First-principles data

| Crystal | Case | Functional | Remark | Ru 3d5/2 binding energy shift relative to the substrate peak [eV] | Ru 3d5/2 core-level shift excluding final-state screening, relative to the same line of the substrate [eV] | Final-state relaxation term in BE(Ru 3d5/2) − BE(substrate Ru 3d5/2) [eV] |
|---|---|---|---|---|---|---|
| clean RuAl(110) slab | surface Ru atom (bonded to 6 Al and 4 Ru, and to 2 C of the adsorbate; 0.2 Å above the adsorbate-free surface's top heavy atom) beside intact adsorbed hexafluoroacetylacetone (enol), adsorbate coverage of 1.00 per nm² | r2SCAN ΔSCF on r2SCAN+rVV10 geometries | its lab check passed, but had no case like this | 0.33 | 0.26 | 0.07 |